Calculated properties

Calculations on Ge substituting for Co in Heusler MnCo2Si (Fm-3m) (1 in 16) with DFT-r2SCAN yield a ΔE<sub>sub</sub> of 2.45 eV. Calculations on a sheet of GaCl (C2/m) (3 layers) with r2SCAN+D4 yield a hole effective mass (harmonic mean over directions) of 0.114 mₑ.